Task: estimate the r²SCAN-D4//ωB97X-D3(BJ) result for the gas-phase dissociative ionization e⁻ + AlBr3(SMe2) → AlBr2(SMe2) + Br⁺ + 2 e⁻ (remark: not checked against measurements).
Answer: thermochemical threshold at 0 K 16.22 eV

Task: estimate the r²SCAN+rVV10 result for the reaction HfCl4 → HfCl3* + Cl* at a full inhibitor layer of trimethylamine (bound by NMe3 → C3H8N* + ½ H2; 3.4 per nm²), less one molecule per cell, on bare W(110) (1.48 nm² cell) (remark: not checked against measurements; the inhibitors move aside, over an unknown barrier).
Answer: transition-state level, with the zero of energy at the separated reactants -1.76 eV, ΔE‡ shift of the TS level by the inhibitor (inhibited − uninhibited, best site on each) 1.26 eV and energy change of reaction from isolated reactants to adsorbed products -1.84 eV

Q: What does rev-vdW-DF2 give for the band of the skeletal bend at Al bonded to six O (mixed with the Hf-O stretch of O bonded to three Al and Hf; antisymmetric Al-O stretch of O bonded to three Al and Hf; one mode per cell) at the reacting site after the step HfCl4 → HfCl3* + Cl* on Al2O3(0001) (α phase, bare surface) (1.4 nm² surface cell) (remark: not checked against measurements; the product may have lower forms)?
A: The infrared intensity per cell for polarization perpendicular to the surface is 66 km/mol.

Task: estimate the ωB97M-V/SMD//B3LYP-D4 result for the first transition state in the aqueous cleavage of the Si-O bond of Si(OH)F2-OH by acid hydrolysis with H3O⁺ (3 further explicit waters, etchant at 1 mol/L, associative path; at this point: Si-O forms).
Answer: Wiberg bond index (WBI) for the Si-O bond to the departing group 0.72, IAO-derived charge of the silicon center 2.04 e, IAO atomic charge on the departing O atom -0.87 e and bond order (Wiberg) of the nascent Si–O bond 0.17

Q: What does HSE06 on r²SCAN+rVV10 geometries give for aluminum-doped TiO2 anatase (4 Al in place of titanium and 2 vacant oxygen sites in 16 formula units) (most stable configuration found, cell and ions fully relaxed, P-1 symmetry) (remark: not checked against measurements; a lower form of the anatase cell exists)?
A: The calculated energy gap is 4.63 eV.

Task: estimate the RPBE result for methanol on clean Mo(110) (0.89 intact molecules per nm²) (remark: at best metastable, as a reacted form is lower in r2SCAN+rVV10).
Answer: length of the shortest adsorbate-to-surface O-Mo bond 2.37 Å

Q: What does transition-state theory on r²SCAN+rVV10 give for the reaction [C4H11O2Si]* + Mo(CO)6 → [C4H11O2Si]Mo(CO)5* + CO at a full inhibitor layer of butyltrihydroxysilane (bound by Si(nBu)(OH)3 + H* → SiC4H11O2* + H2O; 2.8 per nm²) on amorphous SiO2 surface bearing 4.1 OH groups per nm² (at a gas pressure of 10 Pa, in a 1.45 nm² simulation cell) (remark: not checked against measurements; an unconfirmed saddle; one patch of a glass that a learned potential made; the separated products may be too high; the slab has a lower form; with estimated vibrations)?
A: The base-10 logarithm of the per-site net rate in s⁻¹ at 150 °C, assuming no competing reactions is -9.3, the base-10 logarithm of the per-site net rate in s⁻¹ at 250 °C, assuming no competing reactions is -7.6 and the base-10 logarithm of the per-site net rate in s⁻¹ at 350 °C, assuming no competing reactions is -6.4.

Q: What does ωB97M-V//ωB97X-D3(BJ) give for gaseous ZrF(OH)2 (name: fluorodihydroxozirconium)?
A: The energy of the optimised cation relative to the vertically ionised molecule is -0.26 eV and the anion relaxation energy (E_relaxed − E_neutral geometry) is -0.06 eV.